Computed values

According to r²SCAN+rVV10, an O atom (in OH; bonded to H, and to Si of the surface) of reacted OH (bonded to the surface, from which CH3 came loose) on SiO2 (amorphous, Si-CH3 coverage 4.1 nm⁻²) (adsorbate coverage of 0.69 per nm²) (remark: one small patch, and a learned potential made the glass; other products may be lower) has an oxygen–hydrogen bond length of 0.96 angstrom, an O–Si bond length to the surface of 1.64 angstrom and a height relative to the topmost heavy atom of the surface before adsorption of -1.8 angstrom.

According to r²SCAN+rVV10, a surface O atom (bonded to H and Al, and to Al of the adsorbate; accepting an H bond from O, donating an H bond to O; 0.4 Å above the adsorbate-free surface's top heavy atom) beside intact adsorbed AlMe on hydroxylated α-Al2O3(0001), with 15.3 bridging OH per nm² (coverage 0.73 per nm²) (remark: at best metastable, as a reacted form is lower; a bond of the surface opens) has an oxygen–hydrogen bond length of 0.97 angstrom, an oxygen–aluminum bond length of 1.86 angstrom, a bond length between surface O and adsorbate Al of 2.05 angstrom, a r(H···O) as hydrogen-bond donor of 2.07 angstrom and a r(H···A) as hydrogen-bond acceptor from O–H of 2.29 angstrom.